{"formula": "Ta3VO10", "sg": "Pm, #6", "case": "at 3 gigapascals", "xc": "DFT-HSE06", "calculated lowest direct bandgap [eV]": 2.774}
{"formula": "Li2AlPTe", "sg": "P4/mmm, #123", "xc": "DFT-r2SCAN", "calculated VBM–CBM gap [eV]": 0.00}
{"formula": "ordered PbS0.5Se0.5", "sg": "R-3m, #166", "case": "+3% isotropic strain within the (0001) plane", "xc": "DFT-PBE", "average volume per atom [Å³ per atom]": 29.3}
{"formula": "Sn2GeSi", "sg": "P-4m2", "case": "at 3 GPa", "xc": "PBE+D3", "remark": "without LO-TO splitting", "highest phonon wavenumber at q = 0 (without LO–TO splitting) [cm⁻¹]": 348}